Computed values

lanthanum scandium oxide (La3ScO6) (R-3), -0.5% biaxial strain parallel to (11-20)
functional: PET-OMAD-S (machine-learned potential)
average volume per atom: 16.1 Å³ per atom

hexagonal diamond silicon (P63/mmc), -0.75% biaxial strain parallel to (0001)
functional: MACE-MPA-0 (machine-learned potential)
elastic strain energy: 1.508 meV/atom
average in-plane stress (σxx + σyy)/2 (tensile > 0): -1.586 GPa

cobalt indium germanide (Co2InGe) (Fm-3m)
functional: GGA-PBEsol
average volume per atom: 13.3 Å³ per atom

1T-HfS2 (P-3m1), +1.5% biaxial strain in the (0001) plane
functional: PBE+D3(BJ)
elastic strain energy: 4.795 meV/atom
average in-plane stress (σxx + σyy)/2 (tensile > 0): 2.424 GPa